r2SCAN+rVV10 on rescaled r2SCAN geometries gives interstitial carbon in RuTi intermetallic [Pm-3m] (p(CH4) = p(H2) = 1 bar, assuming no compound formation) (remark: not checked against measurements) a log10 of the solubility in C atoms per host atom (100 °C) of -26.4, a log10 of the solubility in C atoms per host atom (400 °C) of -12.2 and a log10 of the solubility in C atoms per host atom (800 °C) of -5.4.

rev-vdW-DF2 gives the reaction Al(N(CH3)2)(Cp)* → Al(N(CH3)2)* + (Cp)* on Al/Cu-terminated η2-CuAl(001) (axes b < c < a) a Al-C distance in the transition state (breaking bond) of 2.56 Å, a magnitude of the transition state's imaginary frequency (rigid slab) of 45 cm-1, a net Bader charge on the adsorbate in the transition state of -0.62 e and a zero-point correction to the forward barrier of -0.03 eV.

hybrid DFT (HSE06) gives interstitial aluminum in S3 Se1 Zn4 [P-43m] (chemically ordered alloy) a distance from the Al atom to its nearest neighbour, S (charge +3) of 2.25 Å and a distance from the Al atom to its nearest neighbour, S (charge -1) of 2.22 Å.

DFT (r2SCAN) gives substitutional iron on the gallium site in ZB GaAs (spin-polarized, total moment 5 μB at charge state 0 and 4 μB at charge state -1) (remark: this method missed its lab check) a transition level above valence band (0/-1) of 0.48 eV and a transition level below conduction band (0/-1) of 0.47 eV. As measured, GaAs (F-43m) has a defect level above the valence band of 0.52 eV (for Fe, deep acceptor, Ga site) and a defect level below the conduction band of 0.85 eV (for Fe, 218 K, acceptor, substitutional, DLOS).

ωB97X-D3(BJ) predicts that CuI + N2O → CuOI + N2 (O transfer, gas phase) has a transition-state entropy at 298 K and 1 bar (relative to the separated reactants, triplet path, step 1 of 2) of -122.5 J/(mol K) and a zero-point contribution to the transition-state enthalpy (relative to the separated reactants, triplet path, step 1 of 2) of -3.8 kJ/mol.

hybrid DFT (HSE06) gives a pair made of a substitutional tellurium dopant and a substitutional tellurium dopant in diamond cubic Si (ground-state configuration in each charge state) a change in formation energy at a hydrostatic volume change of -1.5% (charge +2, Fermi level at the valence band top) of 241 meV, a change in formation energy at a hydrostatic volume change of +1.5% (charge +2, Fermi level at the valence band top) of -236 meV, a change in formation energy at -2% biaxial strain in the (001) plane in the most favourable orientation (charge +2, Fermi level at the valence band top) of 570 meV, a change in formation energy at +2% biaxial strain in the (001) plane in the most favourable orientation (charge +2, Fermi level at the valence band top) of -84 meV, a change in formation energy at -1% strain under uniaxial stress along [110] in the most favourable orientation (charge +2, Fermi level at the valence band top) of 214 meV and a change in formation energy at +1% strain under uniaxial stress along [110] in the most favourable orientation (charge +2, Fermi level at the valence band top) of -43 meV.

hybrid DFT (HSE06) predicts that a pair made of substitutional scandium on the aluminum site and substitutional boron on the aluminum site in wurtzite AlN (charge -1, spin 1/2, about C1 symmetry, nucleus: Al with 4 N at 1.88 to 1.90 Å, 5.31 Å from the atom with the most spin) (remark: the isotropic part lacks core polarization) has a principal ²⁷Al hyperfine value (smallest in size) of 51.2 MHz, a principal ²⁷Al hyperfine value (middle in size) of 51.3 MHz and a principal ²⁷Al hyperfine value (largest in size) of 57.6 MHz.

rev-vdW-DF2 predicts that Hf(CH3NCH2)(N(CH3)2)3 adsorbed on Si-terminated HfSi(210) (axes b < c < a) has a longest Hf-N bond length within the adsorbate of 2.33 Å and a longest C-N bond length within the adsorbate of 1.49 Å.

HSE06 ΔSCF on r2SCAN+rVV10 geometries predicts that a Mo atom (in F5Mo; bonded to 5 F, and to O of the surface) of reacted MoF6 (split into F5Mo (on Hf and O) and F (on Hf)) on fluorinated (001)-oriented m-HfO2 slab with 7.6 bridge-bonded F atoms per nm² (coverage 0.95 × 10¹⁴ cm⁻²) (remark: not checked against measurements; one of several forms of this termination; the surface is metastable, as it has a lower form; other products may be lower; less sure, as electrons probably drifted into a level that the hole pulls down; less sure for a transition metal in a compound) has a core-level Mo 3d5/2 binding-energy shift (relative to Mo bonded to 6 F in gaseous MoF6) of -2.65 eV.

transition-state theory with Eckart tunneling on ωB97M-V//ωB97X-D3(BJ) gives the gas-phase ligand exchange Mo((CH3)3CN)2Cl2 + SiH3N(CH3)2 → Mo((CH3)3CN)2(N(CH3)2)Cl + SiH3Cl (remark: not checked against measurements) a log10 of the reaction probability per collision (100 °C, high-pressure limit) of -8.7, a log10 of the reaction probability per collision (200 °C, high-pressure limit) of -8.4, a log10 of the reaction probability per collision (300 °C, high-pressure limit) of -8.1 and a log10 of the reaction probability per collision (400 °C, high-pressure limit) of -7.9.

ωB97M-V/SMD//B3LYP-D4 gives the aqueous cleavage of the Sn-O bond of Sn(OH)3-OIn(OH)2(H2O) (a cluster model of an oxide of In, Ga, Zn or Sn, such as IGZO or ITO) by H3PO4 (3 further explicit waters, etchant at 1 mol/L, an alternative to the lowest path found, a path on which the metal first binds the new group) (remark: this method missed its lab check; the metal has fewer neighbors than in many solids, so may react far more easily than its film; the metal may hold too few waters; ωB97M-V's barriers on metals are below measured ones; forms with a further bridge, which can be much lower, were left out) a Gibbs energy barrier at 25 °C (largest rise from the reactants or any minimum reached first) of 62.9 kJ/mol.

PBEsol on r2SCAN geometries gives one impact of a neutral 50 eV Ar atom on (2×1)-O phase on Mo(110), with half a monolayer of O in threefold hollow sites (incident at 75° from the normal, on a line that passes 1.77 Å from O 1.1 Å above the top and 0.94 Å from O 1.1 Å above the top, slab at 0 K) (remark: not checked against measurements; one trajectory, not a mean) a lasting energy change (of the relaxed slab and whatever left it, at rest, over the untouched slab and the free projectile) of 0.34 eV.

DFT-LDA gives Pca2₁ HfO2 with 12.5% Ti on the cation sites (0% biaxial strain relative to the polar phase's (111) plane, lowest-energy orientation for this phase, one Hf28Ti4O64 SQS cell) (remark: not checked against measurements) a shortest edge of the pseudocubic cell of 4.933 Å, a middle edge of the pseudocubic cell of 4.966 Å and a longest edge of the pseudocubic cell of 5.159 Å.

r2SCAN+rVV10 gives a zero-bias MIM junction of FE Hf0.5Zr0.5O2(111) (Pca2_1) with Ru(0001) on both sides (6 cation planes thick, ordered alloy, hcp Ru strained to fit the film, abrupt single-domain model, polarization counted from cubic fluorite, with Pt in place of the metal of the electrode's first plane at its top interface, polarized away from the top interface, planes counted from the interface that the polarization points away from) (remark: not checked against measurements) a mean cation Bader charge in cation plane 1 of 2.63 e, a mean cation Bader charge in cation plane 2 of 2.67 e, a mean cation Bader charge in cation plane 3 of 2.67 e, a mean cation Bader charge in cation plane 4 of 2.67 e, a mean cation Bader charge in cation plane 5 of 2.67 e and a mean cation Bader charge in cation plane 6 of 2.53 e.

DFT (r2SCAN) gives C on Si's site near the interface of nitrided SiO2 on the polar faces of 4H-SiC (6.4 Å into the 4H-SiC from interface 2, the C face, (000-1), of 4H-SiC against nitrided SiO2, at a site bonded to 4 C) (remark: one site in one model; the same calculation in HSE06 missed its lab check) an effective correlation energy U (charge 0) of 3.93 eV.

optB86b-vdW on r2SCAN geometries predicts that Y dissolved in Mo2C (molybdenum carbide) [Pbcn] (chemical-potential range limited by precipitation of the pure elements or by vacancies forming spontaneously, without other compounds as competing phases) (remark: the same calculation in r2SCAN missed its lab check) has an equilibrium activation energy of diffusion by Mo vacancies, from its most stable site (Mo-rich) of 5.14 eV and an equilibrium activation energy of diffusion by Mo vacancies, from its most stable site (C-rich) of 4.86 eV.

transition-state theory with Eckart tunneling on CCSD(T)//ωB97X-D3(BJ) predicts that the gas-phase insertion Si(CH3)3(N(CH3)2) + SiHCl → CH3N(CH3)Si(CH3)2SiHClCH3 (remark: the same calculation in ωB97M-V missed its lab check on rates; may be far slower at low pressure) has a log10 of the rate constant in cm³ molecule⁻¹ s⁻¹ (100 °C, high-pressure limit) of -24.4, a log10 of the rate constant in cm³ molecule⁻¹ s⁻¹ (200 °C, high-pressure limit) of -22.6, a log10 of the rate constant in cm³ molecule⁻¹ s⁻¹ (300 °C, high-pressure limit) of -21.4 and a log10 of the rate constant in cm³ molecule⁻¹ s⁻¹ (400 °C, high-pressure limit) of -20.6.

ωB97X-D3(BJ) predicts that the gas-phase reaction of PtCl2(CO)2 with H2O giving the oxidative-addition product PtH(OH)Cl2(CO)2 has a O-H Mayer bond order (broken bond, in the product) of 0.02.

r2SCAN+rVV10 predicts that a shorted capacitor of tetragonal (P4mm) BaTiO3 (001) on SrO-ended SrRuO3(001) and under Ag(001) (film of 17 cation planes, TiO2-terminated on both sides, cubic SrRuO3 perovskite and fcc silver adopting the film's in-plane lattice, abrupt single-domain model, polarized away from the top interface, planes counted from the interface P points away from) (remark: not checked against measurements) has a mean cation Bader charge in cation plane 7 of 2.28 e, a mean cation Bader charge in cation plane 8 of 1.56 e, a mean cation Bader charge in cation plane 9 of 2.28 e, a mean cation Bader charge in cation plane 10 of 1.56 e, a mean cation Bader charge in cation plane 11 of 2.29 e and a mean cation Bader charge in cation plane 12 of 1.56 e.

HSE06 on r2SCAN geometries gives an O atom (bonded to 3 In and 1 Zn; 2.79 Å from the defect) at an O vacancy holding one H (charge +1; as H on metal; the missing O was bonded to 4 In; nearest metals In at 2.0 Å, In at 2.5 Å, In at 2.6 Å, In at 3.4 Å and In at 4.2 Å) in a-In–Ga–Zn–O with cation ratio In:Ga:Zn = 10:1:1 (remark: such values missed their lab check; a learned potential made the glass) a quadrupole coupling C_Q of ¹⁷O of 2.73 MHz.

transition-state theory on HSE06-D3(BJ)//r2SCAN+rVV10 gives the reaction O-H* + Al(OMe)3 → O-Al(OMe)2* + MeOH (first ligand exchange) on hydroxylated α-Al2O3(0001) (15.3 bridging OH nm⁻²) (simulation box cross-sectional area: 1.37 nm2) (remark: r2SCAN+rVV10 missed its lab check on barriers; the products lie above the transition state) a log10 of the rate constant of crossing the barrier in s⁻¹ (from the adsorbed state, 100 °C) of 9.4, a log10 of the rate constant of crossing the barrier in s⁻¹ (from the adsorbed state, 200 °C) of 10.2, a log10 of the rate constant of crossing the barrier in s⁻¹ (from the adsorbed state, 300 °C) of 10.7 and a log10 of the rate constant of crossing the barrier in s⁻¹ (from the adsorbed state, 400 °C) of 11.0.

DFT (PBEsol) gives the band of the symmetric C-H stretch of CH3 bonded to O (2 modes per cell) at the reacting site after the step O-Hf(OMe)3* → O-HfH(OMe)2* + H2C=O (earlier: Hf(OMe)4 monomer binds at O-H and loses OMe as MeOH) on (101)-oriented alpha-cristobalite SiO2 with 4.9 Q3 Si-OH surface sites per nm² (computational cell 1.6 nm² in area) (remark: such values missed their lab check in r2SCAN+rVV10; another conformer than in r2SCAN+rVV10; the product may have lower forms) a harmonic wavenumber (intensity-weighted mean) of 2924 cm-1.

DD-RSH-CAM predicts that interstitial ruthenium in rutile GeO2 (remark: a lower state may be missing; this method missed its lab check on levels) has a zero phonon line (hole capture at charge +2) of 2.60 eV, a relaxation energy (hole capture at charge +2) of 1.22 eV, a mean phonon energy (hole capture at charge +2) of 70 meV, a lower bound on the Huang Rhys factor (hole capture at charge +2) of 17.3, a classical barrier to nonradiative capture (hole capture at charge +2) of 0.39 eV and an emission peak if radiative (hole capture at charge +2) of 1.38 eV.

r2SCAN ΔSCF predicts that a pair made of substitutional magnesium on the indium site and substitutional magnesium on the indium site in bixbyite In2O3 (charge 0, on the In site with 6 O at 2.13 to 2.23 Å, atom: O with 1 O at 1.52 Å, 1 Mg at 2.06 Å and 2 In at 2.38 to 2.39 Å, 2.1 Å from the defect) (remark: such values missed their lab check) has a core-level O 1s binding-energy shift (relative to the perfect crystal) of 2.08 eV, an initial-state part of the O 1s shift (relative to the perfect crystal) of 1.83 eV and a final-state (screening) part of the O 1s shift (relative to the perfect crystal) of 0.25 eV.